DFT results

[B2GP-PLYP-D3(BJ)//ωB97X-D3(BJ)] gaseous Zn(NH2)2, name: diamidozinc (remark: not checked against measurements): vertical ionization energy = 9.25 eV, adiabatic ionisation potential (AIP) = 8.66 eV
[ωB97M-V/C-PCM//B3LYP-D4] the aqueous cleavage of the Si-Cl bond of SiH3-Cl by OH⁻, 3 further explicit waters, etchant at 1 mol/L, direct path with no adduct (remark: this method missed its lab check; rough, as its top isn't a saddle): activation free energy at 25 °C (largest rise from the reactants or any earlier minimum) = 37.9 kJ/mol, log10(k_Eyring/s⁻¹) per bond at 25 °C with 1 mol/L etchant = 6.2
[ωB97M-V/SMD//B3LYP-D4] Si–O hydrolysis (cluster: Si(OH)3-OSi(OH)F2, model for: SiO2, reagent and solvent: water), model with 3 extra explicit waters, reacting associatively in pure water (remark: this method missed its lab check): gas-phase electronic contribution to ΔG‡ at 25 °C = 4.1 kJ/mol, continuum solvation correction ΔΔG_solv to the free-energy barrier at 25 °C = -11.0 kJ/mol, ZPE correction to the activation free energy at 25 °C = 20.1 kJ/mol, ΔH_therm contribution to ΔG‡(25 °C) = -8.0 kJ/mol, activation entropy term −TΔS‡ at 25 °C = 62.7 kJ/mol
[GGA-PBEsol] W (No. 229), exchange of a solute Mn atom with a neighboring W vacancy, d = 2.74 Å, Δ(x, y, z) = (0.5, 0.5, 0.5) in fractional coordinates (remark: not checked against measurements): activation barrier for the jump = 1.09 eV
[HSE06 on r2SCAN geometries] amorphous InGaZnO4, In atom (bonded to 5 O; 2.57 Å from the defect) at interstitial H (charge +1; as a hydroxyl; nearest metals Ga at 2.4 Å, In at 2.6 Å, Ga at 2.8 Å, Ga at 2.9 Å and Zn at 3.0 Å) (remark: such values missed their lab check, which had only other elements; a learned potential made the glass; includes a lasting rearrangement of the glass): QCC C_Q for In-115 = -293 MHz
[RPBE + Boltzmann transport with electron-phonon scattering] PbSr (No. 63), lattice parameters ordered b > a > c (remark: the same calculation in r2SCAN missed its lab check on Hall coefficients for a constant mean free path; so anisotropic that a polycrystal's value can lie far from the mean): 295 K ordinary Hall coeff. (low field, B along a, − for electrons, + for holes) = -18.8 ×10⁻¹⁰ m³/C, initial slope dρ_H/dB of the ordinary Hall resistivity for B ∥ b at 295 K (negative if electron-like) = 12.2 ×10⁻¹⁰ m³/C, ordinary Hall coefficient R_0 in the low-field limit (T = 295 K, H ∥ c, negative for electrons) = 0.087 ×10⁻¹⁰ m³/C, ordinary Hall effect (OHE) coefficient averaged over orientations at 295 K (weak field, negative for electrons) = -2.18 ×10⁻¹⁰ m³/C, phonon-limited μ_H at 295 K (from directional averages) = 5.4 cm² V⁻¹ s⁻¹
[optB88-vdW//rev-vdW-DF2] reaction Mo((CH3)3CN)2(N(CH3)2)N* + H* → Mo((CH3)3CN)2N* + HN(CH3)2* on Mo/N-terminated β-Mo2N(001) (remark: the same calculation in rev-vdW-DF2 missed its lab check; the program warned about an electronic state): activation energy relative to the separately adsorbed reactants = 1.52 eV
[LAK on r2SCAN geometries] amorphous In-Zn oxide (In:Zn = 1:3), Zn atom (neighbours O at 2.00, 2.01, 2.05 and 2.08 Å; H at 1.68 Å; nearest metal Zn at 2.80 Å; 1.68 Å from the defect) at interstitial H (charge 0; as H on metal; nearest metals Zn at 1.7 Å, Zn at 2.0 Å, Zn at 2.2 Å, Zn at 2.7 Å and Zn at 2.8 Å) (remark: a learned potential made the glass; the structure isn't a minimum in HSE06; the isotropic part lacks core polarization; this form is never the stable one in HSE06): contact hyperfine coupling to the Zn-67 nucleus = -7.7 MHz, ⁶⁷Zn hyperfine coupling A_xx (smallest-magnitude principal value) = -9.7 MHz, zinc-67 principal hyperfine parameter A of intermediate magnitude = 10.9 MHz, zinc-67 principal hyperfine parameter A of largest magnitude = -24.4 MHz
[B2GP-PLYP-D3(BJ)//ωB97X-D3(BJ)] the gas-phase dissociative ionization e⁻ + GeH3(iBu) → GeH2(iBu)⁺ + H + 2 e⁻ (remark: not checked against measurements): 0 K thermochemical limit for the reaction = 10.36 eV
[r2SCAN+rVV10] antipolar orthorhombic (Pbca) ZrO2 with Sc on 12.5% of the cation sites and F on 6.25% of the anion sites, stress-free, one quasi-random Zr28Sc4O60F4 cell: unit-cell volume per cation site = 33.61 Å3
[r2SCAN+rVV10] 4H-SiC(0001) with 1 ML of OH atop Si, after OH-to-F exchange at 3.1 sites per nm², 0.98 nm² supercell (remark: on the hexagonally stacked one of this polytype's two terraces; the starting surface has a lower form): broken back-bond count per simulation cell = 0.0
[ωB97M-V//ωB97X-D3(BJ)] gas-phase protolysis MoH2Cp2 + HCOOH → MoH2(HCOO)Cp + CpH (remark: this method missed its lab check on transition metals' reaction enthalpies; a ground state's spin is unsure): ΔH_rxn at 298 K = 143.2 kJ/mol, Gibbs free energy change for the reaction at 100 °C and 1 bar = 125.1 kJ/mol, Gibbs free energy change for the reaction at 200 °C and 1 bar = 120.4 kJ/mol, Gibbs free energy change for the reaction at 300 °C and 1 bar = 115.7 kJ/mol, Gibbs free energy change for the reaction at 400 °C and 1 bar = 111.1 kJ/mol
[r2SCAN ΔSCF on r2SCAN+rVV10 geometries] clean (0001) surface of cobalt, surface Co atom (bonded to 9 Co, and to Cl and Mo of the adsorbate; level with the adsorbate-free surface's top heavy atom; one of 4 alike) beside reacted MoCl5 (split into Cl4Mo (on Co) and Cl (on Co)), 1.19 nm⁻² coverage (remark: its lab check passed, but had no case like this; other products may be lower; about the mean of a spin-split line): ΔBE(Co 2p3/2) vs. the substrate peak = -0.27 eV, Co 2p3/2 initial-state shift vs. the substrate line = -0.15 eV, ΔBE_final(Co 2p3/2) vs. substrate peak = -0.12 eV
[HSEsol] zircon (O4SiZr), V_Si center, lowest-energy configuration for each charge state (remark: a doubtful state; not checked against measurements): trap level E_t − E_v (1−/4−) = 3.06 eV, pressure coefficient of ε(-1/-4) − E_V = 21 meV/GPa, linear pressure coefficient of E_CBM − ε(-1/-4) = 4 meV/GPa
[r2SCAN+rVV10] pristine TiN(100), N atom (bonded to H, C and N) of intact adsorbed benzotriazole, 0.86 nm⁻² coverage: bond distance R(N–H) = 1.00 angstrom, bond distance R(N–C) = 1.36 angstrom, length of the N–N bond = 1.37 angstrom, perpendicular height above the outermost heavy atom of the adsorbate-free substrate = 3.3 angstrom
[HSE06 hybrid DFT] alpha-quartz GeO2, H_i-V_Ge, lowest-energy configuration for each charge state (remark: the supercell may bias an open shell's anisotropy; not checked against measurements): thermodynamic transition level ε(0/-1) relative to the valence band maximum at a hydrostatic volumetric strain of -1.5% = 3.039 eV, thermodynamic transition level ε(0/-1) relative to the valence band maximum at a hydrostatic volumetric strain of +1.5% = 3.052 eV, thermodynamic transition level ε(0/-1) relative to the valence band maximum under -2% biaxial strain in the (001) plane = 2.995 eV, thermodynamic transition level ε(0/-1) relative to the valence band maximum under +2% biaxial strain in the (001) plane = 3.066 eV, CTL (0/-1) from the valence band edge at -1% strain, [100] uniaxial loading, most favourable orientation = 3.049 eV, CTL (0/-1) from the valence band edge at +1% strain, [100] uniaxial loading, most favourable orientation = 3.038 eV